Simulation summary

With r²SCAN, we obtain for orthorhombic ordered Cs₀.₇₅Li₀.₂₅Sn (No. 36) a density of 3.98 g/cm³, a formation energy with respect to competing phases of 24 meV atom⁻¹ and a cohesive energy per atom of 2.48 eV per atom. With AFQMC on cohesion (against r²SCAN), we obtain for TlF (Fm-3m) a change in cohesive energy on going from DFT to auxiliary-field QMC of 0.13 eV per atom. Calculations on tetragonal TaOCl₃ (No. 136) with r²SCAN+rVV10 yield a formation energy from the elements of -2.08 eV per atom. In the lab, TaOCl3 (phase not stated) shows a formation enthalpy of -213.3 kcal/mol (298 K). With r²SCAN, we obtain for triclinic rhodium vanadate (No. 2) a magnetization M of 0.00 μB per atom.